Simulation summary

Mn2Pt3Pd3 [P1]
functional: PBEsol
volume: 14.3 Å³/atom

zirconium niobium tin sulfide ZrNbSnS₆ [P-31c]
functional: rev-vdW-DF2
volume: 22.0 Å³/atom